First-principles data

According to GGA-PBEsol, I substituting for Te (site 2 of 3) in Cd2Zn3Te5 (I-4m2) (20% I) (remark: doubtful) has a total spin moment ms of the cell of 0.337 μ_B and a largest local magnetic moment (spin contribution) of 0.076 μ_B.
At the RPBE level, a Sb-on-Se substitution (Sb_Se) (site 2 of 8) in ordered HfS0.4Se1.6 (P3m1) (12.5% Sb doping) (remark: doubtful) shows a total spin moment ms of the cell of 0.306 μ_B and a largest local magnetic moment (spin contribution) of 0.146 μ_B.
According to GGA-PBE, C substituting for B in BAs (I-4m2) (under -0.8% of biaxial strain in the (001) plane, 6.25% C) (remark: doubtful) has a total spin moment ms of the cell of 0.331 μ_B and a largest local magnetic moment (spin contribution) of 0.029 μ_B.
At the GGA-PBEsol level, a neutral vacant Mg site (Va_Mg) in ordered Mg0.5Cd0.5Te (P3m1) (36-atom supercell) (remark: doubtful) shows a total spin moment ms of the cell of 0.484 μ_B and a largest local magnetic moment (spin contribution) of 0.047 μ_B.
According to GGA-PBE, a Sb-on-S substitution (Sb_S) in a sheet of WSSe (1 in every 12 substituted) (remark: doubtful: the moment doesn't fit the electron count, so bands are partly filled on this k-mesh) has a total spin moment ms of the cell of 0.563 μ_B and a largest local magnetic moment (spin contribution) of 0.065 μ_B.
At the r2SCAN+D3(BJ) level, a Cd-on-In substitution (Cd_In) (site 2 of 2) in ordered In2S2.5Se0.5 (C2) (1 in every 16 substituted) shows a total spin moment ms of the cell of 0.981 μ_B and a largest local magnetic moment (spin contribution) of 0.136 μ_B.
At the GGA-PBE level, a neutral vacant N site (Va_N) in ordered Al0.75In0.25N (P-43m) (32-atom supercell) (remark: doubtful: the moment doesn't fit the electron count, so bands are partly filled on this k-mesh) shows a total spin moment ms of the cell of 0.599 μ_B and a largest local magnetic moment (spin contribution) of 0.030 μ_B.
At the GGA-PBE level, a Bi-on-Si substitution (Bi_Si) in SiO2 (R32) (1 in every 9 substituted) shows a total spin moment ms of the cell of 1 μ_B and a largest local magnetic moment (spin contribution) of 0.176 μ_B.
According to LDA, N substituting for O in ZnGa2O4 (I41/amd) (1 in 16) has a total spin moment ms of the cell of 1 μ_B and a largest local magnetic moment (spin contribution) of 0.214 μ_B.
At the r²SCAN level, a neutral vacant Al site (Va_Al) (6-fold site) in Bi2Al4O9 (Pbam) (30-atom supercell) shows a total spin moment ms of the cell of 3 μ_B and a largest local magnetic moment (spin contribution) of 0.506 μ_B.
According to GGA-PBEsol, Ge substituting for Al (site 2 of 3) in GaAl3O6 (R3) (1 in 12) has a total spin moment ms of the cell of 0.924 μ_B and a largest local magnetic moment (spin contribution) of 0.318 μ_B.
According to GGA-PBE, a neutral interstitial H atom (H_i) in Al5BP6 (Cm) (36-atom supercell) has a total spin moment ms of the cell of 1 μ_B and a largest local magnetic moment (spin contribution) of 0.219 μ_B.
According to r²SCAN, a neutral Zr vacancy in ZrO2 (Pca21) (24-atom cell) has a total spin moment ms of the cell of 4 μ_B and a largest local magnetic moment (spin contribution) of 0.879 μ_B.
According to WC, Fe substituting for Mn (site 1 of 2) in Mn3O4 (I41/amd) (1 in 12) (remark: doubtful: the moment doesn't fit the electron count, so bands are partly filled on this k-mesh) has a total spin moment ms of the cell of 12.78 μ_B and a largest local magnetic moment (spin contribution) of 3.953 μ_B.
At the PW91 level, a Sr-on-Rb substitution (Sr_Rb) in cubic perovskite RbMgF3 (12.5% Sr doping) (remark: doubtful) shows a total spin moment ms of the cell of 0.032 μ_B and a largest local magnetic moment (spin contribution) of 0.000 μ_B.
At the WC level, Ga substituting for Si (site 1 of 7) in 21R-SiC (R3m) (14.3% Ga) (remark: doubtful) shows a total spin moment ms of the cell of 0.135 μ_B and a largest local magnetic moment (spin contribution) of 0.079 μ_B.
At the GGA-PBE level, a C-on-N substitution (C_N) in willemite-II Si3N4 (1 in every 16 substituted) shows a total spin moment ms of the cell of 1 μ_B and a largest local magnetic moment (spin contribution) of 0.372 μ_B.
At the GGA-PBE level, Ti substituting for Sb in tetradymite-type Sb2SeTe2 (R-3m) (12.5% Ti) (remark: doubtful: the moment doesn't fit the electron count, so bands are partly filled on this k-mesh) shows a total spin moment ms of the cell of 0.880 μ_B and a largest local magnetic moment (spin contribution) of 0.691 μ_B.
At the GGA-PBE level, S substituting for Br in a sheet of LiO4Br (1 in 4) shows a total spin moment ms of the cell of 1 μ_B and a largest local magnetic moment (spin contribution) of 0.148 μ_B.
According to AM05, Hg substituting for In in Cu2InAlO4 (R-3m) (1 in 4) (remark: doubtful: a missing or small moment may come from starting with too little spin, or none) has a total spin moment ms of the cell of 0.000 μ_B and a largest local magnetic moment (spin contribution) of 0.000 μ_B.
According to LDA, a Zn-on-In substitution (Zn_In) in GaInO3 (R32) (1 in every 8 substituted) has a total spin moment ms of the cell of 0.989 μ_B and a largest local magnetic moment (spin contribution) of 0.095 μ_B.
At the PBEsol+U level, a Ti-on-Ta substitution (Ti_Ta) (site 1 of 3) in Ta3NbN4O4 (Cm) (1 in every 12 substituted) shows a total spin moment ms of the cell of 0.992 μ_B and a largest local magnetic moment (spin contribution) of 0.184 μ_B.
At the AM05 level, a Fe-on-Ga substitution (Fe_Ga) (site 2 of 3) in Ga5AlAs6 (P2) (1 in every 10 substituted) (remark: doubtful: the moment doesn't fit the electron count, so bands are partly filled on this k-mesh) shows a total spin moment ms of the cell of 4.265 μ_B and a largest local magnetic moment (spin contribution) of 3.393 μ_B.
According to r²SCAN, an Al-on-Ge substitution (Al_Ge) in Ca4GeN4 (P21/c) (1 in every 4 substituted) has a total spin moment ms of the cell of 0.999 μ_B and a largest local magnetic moment (spin contribution) of 0.190 μ_B.